Simulation summary

L12 Cu3Al [Pm-3m]
functional: r²SCAN
B0: 152 GPa

monoclinic Cs3MoO4 [P21/m, No. 11]
functional: r2SCAN+U
B0: 25 GPa